Computed values

InAs, film, in (110) orientation,, approx. thickness 9 Å, N instead of the outermost As
functional: PBE+D3(BJ)
calculated lowest direct band-gap energy E_dir: 0.169 eV